At the HSEsol level, intermetallic Co₅CuGa₄ (110) (P4/mmm) (8.0 Å thick film) shows a density of states within about 0.2 eV of the Fermi energy of 0.177 states/eV per atom, a spin polarisation near the Fermi level of 41.90 % and a maximum site-projected spin moment of 1.940 μB.
According to LDA, N substituting for O (site 3 of 6) in BaV3O8 (P21/m) (1 in 32) has a calculated widest band gap in the vicinity of the Fermi level of 1.080 eV and a calculated energy separation between the highest filled and lowest empty states of 0.000 eV.
According to r²SCAN, the (112̄0) face of zirconium niobium nitride Zr₃NbN₄ (R3̄m) (4.8 Å thick film) has a density of states within about 0.2 eV of the Fermi energy of 0.644 states/eV per atom.
According to WC, intermetallic AgCu₉ (110) (Pmmm) (4.2 Å thick film) has a workfunction of 4.83 eV.